DFT results

Compound  Symmetry  Theory  Volume per atom [Å³ per atom]
Fr2NaInF6  Fm-3m  r2SCAN  18.3
Hf2 La2 O5 Se2  I4/mmm, No. 139  r2SCAN  18.6
Al3 Co2 Cu2 Ir1  Pmm2, No. 25  PET-OMat-S (machine-learned potential)  12.5
ordered Au4AgIn0.5Ga0.5  C2/m, No. 12  PBEsol  17.1